[r2SCAN+rVV10] Ga2GeSe6 (space group C2/c, monoclinic): CBM effective mass = 1.20 m0
[r2SCAN+rVV10] C5H8FNO2 (space group P2_12_12_1, orthorhombic): CBM effective mass = 2.10 m0
[DFT (r2SCAN)] Sc2MnPtC (space group P4/mmm): worst-axis resistivity scaling figure of merit ρ0 × λ = 20.5 ×10⁻¹⁶ Ω m²
[DFT (r2SCAN)] ZrMnRh4Zn2 (space group P4/mmm): plasma frequency = 3.09 eV, vF,rms = 3.34 ×10⁵ m/s, product of electrical resistivity ρ and carrier mean free path λ = 18.4 ×10⁻¹⁶ Ω m², minimum plasma frequency = 3.00 eV, maximum Drude plasma frequency = 3.13 eV, resistivity–mean free path product along the best axis = 17.5 ×10⁻¹⁶ Ω m²
[DFT (r2SCAN)] YPt2GeSi (space group P4/nmm): Vzz(Si) = -1.24 ×10²¹ V/m², asymmetry parameter η of the Si EFG tensor = 0.00
[r2SCAN shifted to the HSE06 gap] Ca2N2I (space group C2/c, monoclinic): long-wavelength refractive index = 2.73, high-frequency dielectric constant = 7.45, static electronic birefringence = 1.068, birefringence Δn at 589 nm = 0.294, energy at which direct absorption first reaches 1 per micrometre = 1.22 eV, calculated absorption threshold measured from the band-gap energy = 0.18 eV
[DFT (r2SCAN)] IrSn2 (space group Cmce, orthorhombic): reflectance at 450 nm = 45 %, reflectance at 550 nm = 40 %, reflectance at 633 nm = 41 %, reflectance at 650 nm = 42 %
[r2SCAN+U] CuNiCrO4 (space group Imma, orthorhombic): G-modulus = 60.8 GPa, E = 165 GPa, Poisson coefficient = 0.36, calculated density = 5.66 g/cm^3, K = 187 GPa, universal anisotropy index (5G_V/GR + KV/KR − 6) = 0.68